DFT results

Within r²SCAN (our DFT code, free layers: 2, k points: 12, layers: 4), O/Al(1 ML)/Mg(0001) (ε = -1.5%) is found to have an O chemisorption energy at 1/4 ML of -4.39 eV and an energy of adsorption of additional oxygen from 1/4 up to 1/2 monolayer coverage of -4.67 eV.

Within the mean of r²SCAN and BEEF-vdW, O/Ir(111) (ε = +6.5%) is found to have an O chemisorption energy at 1/4 ML of -2.36 eV, a work function at 1/4 ML relative to the clean surface of -0.059 eV, a frequency of the oxygen vibration normal to the surface at 1/4 ML coverage of 372 cm⁻¹ and an energy to exchange the top two layers with adsorbed oxygen of 0.00 eV/atom.

Within r²SCAN (VASP, on a learned potential's structure, mesh ang: 40), a Cu Σ11(113) GB with a vacancy at the compressed site (2× supercell) is found to have a mean segregation energy ΔE<sub>seg</sub> per point defect of -0.0337 eV and a γ<sub>GB</sub> of 1.21 J m-2.

the σ-bond insertion of BCl into Cl<sub>3</sub>Si–Cl was studied in OrbMol (a learned potential, on PBE0 structures), where its complex binding energy equals 5.55 kJ mol⁻¹ and its product energy relative to separated reactants equals -232.83 kJ mol⁻¹.

the S-on-Ge substitutional defect in the amorphous Ti<sub>0.62</sub>(Si,Ge)0.38 overlayer on Si<sub>0.5</sub>Ge<sub>0.5</sub> (contact sample 1, site 10, neighbouring atoms: 8 Ti and 1 Si) was studied in r²SCAN (VASP, relaxed), where its bulk-to-site segregation energy equals -3.17 eV, its electron barrier height shift equals 0.0175 eV and its change in volume relative to the undoped structure equals -3.37 Å³.

the As-doped a-Ti<sub>0.50</sub>Si<sub>0.50</sub>/Si contact (sample 9, dopant on Si site 4 in plane 4, with 4 Si neighbors) was studied in a tunnelling model on r²SCAN (VASP, relaxed, k points: 4), where its log₁₀ of the contact resistance-area product in Ω·cm² equals -9.47.

Within r²SCAN (our DFT code, relaxing), a (10-13) grain boundary in Ru, second form, with its roomy atom taken out and its tight atom taken out, in a 2-fold cell is found to have a mean segregation energy ΔE<sub>seg</sub> per point defect of -0.718 eV, a γ<sub>GB</sub> of 2.66 J m-2, an excess volume of 0.525 angstrom and a specific resistance γ<sub>R</sub> of 0.7549 fΩ m².

Within PET-MAD (a learned potential), O–Si⁴⁺–O hop of Na in a-SiO<sub>2</sub> (model D, site 18, θ(Si–O–Si) = 116°, 148°) is found to have a defect formation energy E<sub>form</sub>, taking the atom in crystalline silicon as the reference of -4.25 eV and a site energy difference (final site minus initial site) of 1.65 eV.

the P diffusion step along Si³⁺-O-Si⁴⁺ linkage no. 5 (θ(Si-O-Si) = 132°) at the model C (110) Si/SiO<sub>2</sub> interface was studied in HSE06 (VASP, on relaxed structures), where its defect formation energy E<sub>form</sub>, taking the atom in crystalline silicon as the reference equals 2.41 eV and its site energy difference (final site minus initial site) equals 0.223 eV.

Within PET-MAD (a learned potential), a Σ11(113) grain boundary in Ir with S at interstitial site 1 (2-fold supercell) is found to have a mean segregation energy ΔE<sub>seg</sub> per point defect of -0.463 eV, a γ<sub>GB</sub> of 0.15 J m-2 and an excess volume of 1.03 angstrom.

Within a tunnelling model on HSE06 + spin-orbit coupling, Sb for Si in plane 1 (site 5, with 1 Ti and 4 Si as neighbours) at a contact of amorphous Ti0.50Si0.50 on Si, wide sample 6 is found to have a log₁₀ of the contact resistance-area product in Ω·cm² of -9.07.

Within OrbMol (a learned potential, on PBE0 structures), the σ-bond insertion of InH into ClH<sub>2</sub>Si–Cl is found to have an E(TS) − E(separated reactants) for insertion of 69.85 kJ mol⁻¹ and a product energy relative to separated reactants of -51.39 kJ mol⁻¹.

Se for Si in plane 3 (site 3, with 1 Ge and 3 Si as neighbours) at a contact of amorphous Ti0.50(Si,Ge)0.50 on Si0.5Ge0.5, wide sample 3 was studied in r²SCAN (VASP, relaxed, force limit: 0.01), where its bulk-to-site segregation energy equals -1.24 eV, its electron barrier height shift equals -0.265 eV and its change in volume relative to the undoped structure equals 5.26 Å³.

Within r2SCAN meta-GGA, Se in a void of the film (site 1, with 1 Ti and 7 Si as neighbours) at a contact of amorphous Ti0.50Si0.50 on Si, wide sample 6 is found to have a change in volume relative to the undoped structure of 24.5 Å³, an energy remaining after the dopant is removed of 0.0012 eV and an absolute residual volume change after dopant removal of 0.16 Å³.

the B-doped a-Ti<sub>0.50</sub>Si<sub>0.50</sub>/Si contact (sample 5, dopant on Si site 2 in plane 5, with 4 Si neighbors) was studied in a tunnelling model on r²SCAN (VASP, relaxed), where its log₁₀ of the contact resistance-area product in Ω·cm² equals -9.37.

Within PET-MAD (a learned potential), O<sub>2</sub> on the Re(0001) surface strained by +2% with 3/4 monolayer of preadsorbed oxygen is found to have an activation barrier for dissociation of O<sub>2</sub> of 0.00 eV and an O<sub>2</sub> dissociative adsorption energy E<sub>ads</sub> of -7.76 eV.

Within r²SCAN (VASP), oxygen on a monolayer of Rh on Os(0001) at +1.6% strain is found to have an O chemisorption energy at 1/4 ML of -2.05 eV, an energy of adsorption of additional oxygen from 1/4 up to 1/2 monolayer coverage of -1.55 eV, a differential adsorption energy of oxygen on going from 1/2 to 1 monolayer of -0.707 eV, a work function at 1/4 ML relative to the clean surface of 0.51 eV and a frequency of the oxygen vibration normal to the surface at 1/4 ML coverage of 448 cm⁻¹.

Within PET-MAD (a learned potential), a Σ7(123) tungsten grain boundary with co-segregated interstitial oxygen (site 1) and interstitial fluorine (site 3) in a cell enlarged 3-fold is found to have a mean segregation energy ΔE<sub>seg</sub> per point defect of -3.14 eV and an excess volume of 0.487 angstrom.

a Σ3(112) grain boundary in Rh with S in hole 1 and Cl in hole 3 was studied in r²SCAN (VASP, on a learned potential's structure, coarse mesh), where its mean segregation energy ΔE<sub>seg</sub> per point defect equals -1.29 eV and its γ<sub>GB</sub> equals -1.40 J m-2.

the O–Si⁴⁺–O hop of As around site 3 (∠Si–O–Si = 122° and 130°) in model F of a thick Si(001)–SiO<sub>2</sub> interface at strain ε = +4.0% was studied in r²SCAN (CP2K, on a learned potential's structure, spin orbit: False), where its defect formation energy E<sub>form</sub>, taking the atom in crystalline silicon as the reference equals 4.28 eV and its site energy difference (final site minus initial site) equals -2.89 eV.

Within r2SCAN meta-GGA, a Σ17(410) molybdenum grain boundary with the atom at its small-volume site removed is found to have a mean segregation energy ΔE<sub>seg</sub> per point defect of -3.01 eV, a γ<sub>GB</sub> of 2.17 J m-2, an excess volume of 0.259 angstrom and a specific resistance γ<sub>R</sub> of 0.579 fΩ m².

a Σ9(114) grain boundary in Mo with S in hole 2 was studied in PET-MAD (a learned potential), where its mean segregation energy ΔE<sub>seg</sub> per point defect equals -2.39 eV, its γ<sub>GB</sub> equals 0.0317 J m-2 and its excess volume equals 0.739 angstrom.

Within LDA (SIESTA, on a learned potential's structure, single-ζ), the boron-decorated Σ5(310) grain boundary of tungsten (solute in interstice 1, 2-fold supercell) is found to have a specific resistance γ<sub>R</sub> of 1.293 fΩ m².

atomic oxygen on the Rh(111) surface was studied in PET-MAD (a learned potential), where its O chemisorption energy at 1/4 ML equals -2.94 eV, its energy of adsorption of additional oxygen from 1/4 up to 1/2 monolayer coverage equals -2.41 eV, its differential adsorption energy of oxygen on going from 1/2 to 1 monolayer equals -1.31 eV and its frequency of the oxygen vibration normal to the surface at 1/4 ML coverage equals 515 cm⁻¹.

lead migrating through the Si⁰-Si³⁺-O linkage of a rough SiO<sub>2</sub>/Si(001) interface (entry 25, with Si-Si distance 2.37 Å and Si-O-Si bond angle 141°) was studied in PET-MAD (a learned potential), where its defect formation energy E<sub>form</sub>, taking the atom in crystalline silicon as the reference equals 2.58 eV and its site energy difference (final site minus initial site) equals 0.936 eV.

Within HSE06 (VASP, unrelaxed), the Sb-doped a-Co<sub>0.50</sub>Si<sub>0.50</sub>/Si contact (sample 2, dopant on Si site 1 in plane 5, with 4 Si neighbors) is found to have a bulk-to-site segregation energy of -0.586 eV and an electron barrier height shift of -1.57 eV.

Within the mean of r²SCAN and BEEF-vdW, oxygen adsorbed on +6%-strained Re(0001) with a subsurface Ir layer is found to have an O chemisorption energy at 1/4 ML of -3.88 eV, an energy of adsorption of additional oxygen from 1/4 up to 1/2 monolayer coverage of -3.63 eV, a differential adsorption energy of oxygen on going from 1/2 to 1 monolayer of -3.31 eV, a work function at 1/4 ML relative to the clean surface of 0.017 eV, a frequency of the oxygen vibration normal to the surface at 1/4 ML coverage of 470 cm⁻¹ and an energy to exchange the top two layers with adsorbed oxygen of 0.42 eV/atom.

the reaction in which CF(OH) inserts into the bond between H<sub>3</sub>C and SiH<sub>3</sub> was studied in CCSD(T) (PySCF, jul-cc-pV(D+d)Z), where its E(TS) − E(separated reactants) for insertion equals 118.02 kJ mol⁻¹, its product energy relative to separated reactants equals -177.21 kJ mol⁻¹ and its singlet–triplet gap of the inserting species equals 228.83 kJ mol⁻¹.

Within LDA (VASP, on a learned potential's structure), a Σ = 19 (116) boundary in copper with carbon occupying interstices 1 and 3 and substituting for the large-volume boundary atom is found to have a mean segregation energy ΔE<sub>seg</sub> per point defect of -1.11 eV.

O/Pt(1 ML)/Re(0001) (ε = +4%) was studied in BEEF-vdW (Quantum ESPRESSO, free layers: 2, layers: 4), where its O chemisorption energy at 1/4 ML equals -0.942 eV, its energy of adsorption of additional oxygen from 1/4 up to 1/2 monolayer coverage equals 0.00728 eV, its differential adsorption energy of oxygen on going from 1/2 to 1 monolayer equals 0.672 eV and its frequency of the oxygen vibration normal to the surface at 1/4 ML coverage equals 452 cm⁻¹.

Within PET-MAD (a learned potential), H hopping along Si³⁺-Si³⁺-CH2(for O) at a Si(110)/SiO2 interface, model H (entry 10: Si-Si 2.32 Å, Si-O-Si 122°) is found to have a site energy difference (final site minus initial site) of 0.106 eV and a migration energy barrier of 1.56 eV.

interstitial Al in the amorphous film of an a-Ti<sub>0.50</sub>(Si,Ge)0.50/Si<sub>0.5</sub>Ge<sub>0.5</sub> contact (site 2, 4 Ge and 2 Si neighbors, sample 12) was studied in a tunnelling model on r²SCAN (VASP, relaxed), where its log₁₀ of the contact resistance-area product in Ω·cm² equals -9.16.